First-principles data

At the PET-MAD-S 1.6 (machine-learned potential) level, Ga3In2SbAs4 in #160 shows a Voigt–Reuss–Hill shear modulus of 30.29 GPa, a VRH Young's modulus of 76.80 GPa, a C11 of 95.89 GPa, a C12 of 33.78 GPa, a C13 of 30.36 GPa and a C33 of 117.0 GPa. According to rVV10, fluorite-type CoSi2 in #225 ([111] axis strained uniaxially by -2%) has a calculated energy gap of 0.0 eV. At the PBEsol level, AlGaB2Sb4 in #25 ((001) in-plane biaxial strain of +3%) (remark: without LO-TO splitting) shows a maximum zone-center phonon frequency (no LO-TO splitting) of 488 cm⁻¹. According to rev-vdW-DF2, Ir3Ru3MoTa in #187 has an E_form of -0.4 eV per atom. According to r2SCAN, CuLaO3 in #167 (+2.4% [11-20] uniaxial strain, lateral dimensions fixed) has a DOS near EF (about ±0.2 eV) of 0.261 states/eV per atom, a strain energy per atom of 5.034 meV atom⁻¹ and a uniaxial stress (tension positive) of 5.789 GPa. According to r2SCAN+D3(BJ), ZrHfSe2Te2 in #12 ((100) in-plane biaxial strain of -2.4%) has a maximum distance from Hf to its first-shell neighbors of 2.856 Å and a strain along the (100) plane normal of 1.076 %. At the PBEsol level, GaIrRuV in #216 shows a mean atomic volume of 13 A^3/atom. At the PBEsol level, Cs2PoBr5Cl in #107 shows a Voigt–Reuss–Hill shear modulus of 6.05 GPa, a VRH Young's modulus of 15.31 GPa, an ω_max(Γ) of the simulation cell of 241.6 cm⁻¹, a Cs2PoBr6–Cs2PoCl6 mixing energy (Fm-3m endmembers as reference) of 2.130 meV atom⁻¹, a Poisson's ratio from the Hill-averaged bulk and shear moduli of 0.266 and a polycrystalline longitudinal sound velocity of 2.018 km s⁻¹.